First-principles data

Compound & Functional & Remark & Helper's share of the nitride's rate & Log10 of the nitride's etch rate in nm/min & Log10 of the selectivity for nitride \\
\hline
HF with O=C(O)C$_{1}$(F)CC$_{1}$ as an additive (temperature 200 °C, pressure 10000 Pa) & B3LYP-D3(BJ) saddle energies with OrbMol vibrations in Eyring rates & the pressure is the additive's, beside 1,000 Pa of HF & 0.99 & -1.19 & 5.40 \\